Calculated properties

Compound & Symmetry & System & Method & Density of states within about 0.2 eV of the Fermi level [states/eV per atom] & Energy relative to the unstrained cell [meV/atom] & Mean in-plane stress, positive in tension [GPa] \\
\hline
CdSn$_3$S$_4$ & Pm$\bar{3}$m & -2.4% equibiaxial strain in (001) & LDA & 0.167 & 14.94 & -4.812 \\